ζ-V4C3: calculated and measured properties

Lattice constant a
- calculated, DFT (r2SCAN): 2.908 Å
- measured: 2.917 Å (laitakarite type)

Lattice constant c
- calculated, DFT (r2SCAN): 27.86 Å
- measured: 27.83 Å (ζ, single crystal, hexagonal cell, carbon-deficient)